Th2Pd2Bi (P4/mbm) by DFT (r2SCAN) -> average energy of a set of vacancies 1.37 eV